r2SCAN with HSE06 band edges run on SnBiSbO6 (space group P-31c), aluminum dopant on a tin site, in the growth that favours it most (remark: further charges may be stable) finished: defect formation energy at mid-gap = 0.08 eV
r2SCAN with spin–orbit coupling run on MnNb2Si3 (space group P63/mmc) finished: orbital magnetic moment of niobium with spins along c = -0.011 μB, orbital magnetic moment of manganese with spins along c = 0.037 μB, orbital magnetic moment of niobium with spins along the a axis = -0.001 μB, orbital magnetic moment of manganese with spins along the a axis = 0.016 μB
HSE06 with spin–orbit coupling run on PtSi3P2 (space group P1), hole-type charge carriers finished: maximum power factor per unit relaxation time (PF/τ) at 900 K = 53 ×10¹⁰ W/(m K² s)
DFT (r2SCAN) run on La3NiPt (space group C2/m) finished: V_zz at the Pt nucleus = -26.5 ×10²¹ V/m², η_Q(Pt) = 0.51
DFT (r2SCAN) run on In4IrRuLa2 (space group Amm2) finished: magnitude of e²qQ/h at the Ir site = 761 MHz, maximum iridium nuclear quadrupole resonance (NQR) frequency = 381 MHz
HSE06 with spin–orbit coupling run on Sn2Mg2Ba (space group P4/nmm), hole-type charge carriers finished: thermopower at 600 K for a doping level of 1e+18 cm⁻³ = 3 uV/K, thermopower at 600 K for a doping level of 1e+19 cm⁻³ = 3 uV/K
r2SCAN with HSE06 band edges run on GeAt4O12 (space group P-1), aluminum dopant on a germanium site, in equilibrium with the phases into which the crystal would decompose finished: defect formation energy at mid-gap = 0.04 eV
r2SCAN with spin–orbit coupling run on IrMnLaGe2 (space group I-4m2) finished: MAE per unit volume = 2.50 MJ/m³, magneto-crystalline anisotropy energy E_MCA = 1.5 meV per magnetic atom
DFT (r2SCAN) run on Zn3Ir2Ni (space group Cmmm), 193Ir Mössbauer effect finished: electric quadrupole splitting at the iridium nucleus = 0.11 mm/s
DFT (r2SCAN) run on Ba5Sb (space group P4/mmm) finished: volume = 58.9 Å3/atom
r2SCAN+U run on SrFeRuO6 (space group P312) finished: Sr c-axis RMS displacement at 298 K = 0.077 Å, rms vibrational amplitude of strontium in a direction perpendicular to c at 298 K = 0.096 Å, Fe c-axis RMS displacement at 298 K = 0.079 Å, rms vibrational amplitude of iron in a direction perpendicular to c at 298 K = 0.066 Å, Ru c-axis RMS displacement at 298 K = 0.078 Å, rms vibrational amplitude of ruthenium in a direction perpendicular to c at 298 K = 0.064 Å
r2SCAN+rVV10 with HSE06 band edges run on Bi2O2Se(101) covered by KLaO2(0001) (remark: this method missed its lab check) finished: ΔE_c (KLaO2 relative to Bi2O2Se) = 3.16 eV
DFT (r2SCAN) run on Au2CuLa3 (space group Cmmm) finished: magnitude of e²qQ/h at the Au site = 32.6 MHz, maximum gold nuclear quadrupole resonance (NQR) frequency = 16.6 MHz
r2SCAN with spin–orbit coupling run on ReSrF6 (space group Fm-3m) finished: orbital magnetic moment of rhenium with spins along c = -0.194 μB, orbital magnetic moment of fluorine with spins along c = 0.007 μB, orbital magnetic moment of rhenium with spins along [110] = -0.199 μB, orbital magnetic moment of fluorine with spins along [110] = 0.007 μB
DFT (r2SCAN) run on AgSrF6 (space group R-3m) finished: magnetic Curie temperature = 140 K, magnetic transition temperature from mean-field theory (MFT) = 235 K, Curie-Weiss temperature θ_CW = 235 K
r2SCAN+rVV10 run on PaOBr (space group P2/m) finished: ⟨V_Bader⟩(Pa) = 20.7 Å^3, ⟨V_Bader⟩(O) = 11.5 Å^3, ⟨V_Bader⟩(Br) = 34.3 Å^3
r2SCAN with spin–orbit coupling run on CoTiSi (space group P-62m) finished: MAE per unit volume = -0.055 MJ/m³, magneto-crystalline anisotropy energy E_MCA = -0.013 meV per magnetic atom
DFT (r2SCAN) run on GaCu6PtBa2 (space group R-3m) finished: V_zz at the Pt nucleus = -28.5 ×10²¹ V/m², η_Q(Pt) = 0.00
DFT (r2SCAN) run on BiGa2In8 (space group C2/m) finished: distance to the convex hull = 91 meV per atom
DFT (r2SCAN) run on NaLiIrCl6 (space group P-31c) finished: η_Q(Ir) = 0.00, magnitude of e²qQ/h at the Ir site = 553 MHz, maximum iridium nuclear quadrupole resonance (NQR) frequency = 277 MHz
DFT (r2SCAN) run on AuPd4Y5 (space group P4/mmm) finished: V_zz at the Au nucleus = -0.59 ×10²¹ V/m², η_Q(Au) = 0.00, magnitude of e²qQ/h at the Au site = 7.80 MHz, maximum gold nuclear quadrupole resonance (NQR) frequency = 3.90 MHz
r2SCAN with spin–orbit coupling run on SnMnTe4 (space group P2/m) finished: MAE per unit volume = 1.70 MJ/m³, magneto-crystalline anisotropy energy E_MCA = 1.9 meV per magnetic atom
r2SCAN with spin–orbit coupling run on BiSb3Te3S3 (space group Cm), hole-type charge carriers (remark: The undoped crystal's own electrons and holes change the coefficient by 10 μV/K or more up to 10¹⁸ per cm³ at 300 K, up to 10¹⁹ at 600 K and up to 10¹⁹ at 900 K, and the second set's often at heavier doping and lower temperature too. Those values hang on the gap, and on giving electrons and holes the same relaxation time. r2SCAN usually makes a gap too narrow. HSE06 gives these bands a gap of 0.27 eV) finished: thermopower at 600 K for a doping level of 1e+21 cm⁻³ = 73 uV/K
r2SCAN with spin–orbit coupling run on Ni15PtAl4 (space group P4/mmm) finished: orbital magnetic moment of platinum with spins along c = 0.121 μB, orbital magnetic moment of platinum with spins along [110] = 0.156 μB
r2SCAN+rVV10 run on PtGe2(010)/Cu3NbSe4(100) stack finished: interfacial dipole shift = 0.08 eV
DFT (r2SCAN) run on Al2CS (space group I-42d) finished: polaron mass for holes = 1.1 m₀
r2SCAN with spin–orbit coupling run on KHC3O2 (space group P21/c) (remark: The holes are so heavy that they may hop rather than move in bands, which the calculation assumes) finished: electrical conductivity per relaxation time σ/τ of the undoped material at 900 K = 1.8e-05 ×10¹⁸ per Ω m s
r2SCAN+rVV10 with HSE06 band edges run on InAsS3 (space group Cmc21), S vacancy, site 4a at 0 0.08 0.34 finished: ZPL energy for hole capture by the 0 charge state = 0.87 eV
r2SCAN with spin–orbit coupling run on Mn4Fe2P3 (space group Amm2) finished: MAE per unit volume = 0.26 MJ/m³, magneto-crystalline anisotropy energy E_MCA = 0.030 meV per magnetic atom, anisotropy field B_a = 0.54 T, magnetic hardness parameter = 0.47, theoretical limit of the magnetic energy product (BH)_max = 292 kJ/m³
DFT (r2SCAN) run on Sr2MgPt2Al (space group Ibam) finished: V_zz at the Pt nucleus = 5.89 ×10²¹ V/m², η_Q(Pt) = 0.76, η_Q(Al) = 0.49
DFT (r2SCAN) run on Ga2AuTi3 (space group P4/mmm), 197Au Mössbauer effect finished: electric quadrupole splitting at the gold nucleus = -1.79 mm/s, V_zz at the Au nucleus = -16.9 ×10²¹ V/m², η_Q(Au) = 0.01
DFT (r2SCAN) run on AuY3O6 (space group P-1), 197Au Mössbauer effect finished: electric quadrupole splitting at the gold nucleus = 1.37 mm/s, V_zz at the Au nucleus = 12.2 ×10²¹ V/m², η_Q(Au) = 0.56